Calculations on β-NaGaO2 with r²SCAN yield an optical dielectric constant of 2.90, a min. optical phonon freq. of 108 1/cm, a wavenumber of the highest vibrational mode at the Brillouin zone center with TO–LO splitting of 768 1/cm and a 1/ε∞ − 1/ε_0 of 0.182.
With r²SCAN, we obtain for CaGa2SiO6 (P21/c, monoclinic) an E_f of -2.67 eV per atom.
With r²SCAN, we obtain for CaCO3 (P-1) a net magnetic moment μ of 0.00 μB per atom.
Calculations on InHSe2 (Cmc21) with r2SCAN with independent particles and vdW-DF-cx's gap, at long wavelengths yield a zero-frequency birefringence at the independent-particle level of 0.064 and a static refractive index in the independent-particle approximation of 2.78.
With r²SCAN, we obtain for NaCaBO3 (P63/mmc) an average volume per atom of 12.9 A^3/atom.
Calculations on RbKTeO3 (P-3, trigonal) with r²SCAN yield an average volume per atom of 21.3 A^3/atom.
Calculations on CaMg2Au (Cmcm) with r²SCAN yield a net magnetic moment μ of 0.00 μB per atom.
Calculations on TaNb4Te4 (I4/m) with r²SCAN yield a charge-current spin polarization Pj (majority spin positive) of 0.0 %, a ħω_p (minimum over directions) of 1.02 eV, a free-carrier plasma frequency along the direction where it is highest of 1.73 eV, a resistivity–mean free path product of 73.5 10⁻¹⁶ Ω m², a resistivity times electron mean free path along the axis where the product is smallest of 41.6 10⁻¹⁶ Ω m² and a resistivity × electron MFP, worst axis of 119.0 10⁻¹⁶ Ω m².
Calculations on MgGa2N2 (P63/mmc, hexagonal) with HSE yield a calculated smallest valence-to-conduction band separation at the same k-point of 2.80 eV and a ρ of 5.49 g/cc.
Calculations on Na4Mg5Se5Cl4 (I4/mmm) with r²SCAN yield an εs of 12.4.
With r²SCAN, we obtain for Cs2AlBS4 (P-1, triclinic) an E_f of -1.23 eV per atom.
With the Bethe-Salpeter equation (on r2SCAN's bands), we obtain for K2In2Al3F13 (C2/m, monoclinic) a S1 exciton binding energy (BSE) of 1.083 eV, an E(first bright exciton) − E(S1) of 0.000 meV, a splitting between the lowest singlet and the first non-dark singlet of 0.000 meV, a total oscillator strength of the lowest bright exciton of 3.48 per nm³, a lowest bright exciton oscillator strength for optimally polarised light of 10.4 per nm³ and a singlet–triplet energy gap ΔEST of 596.9 meV.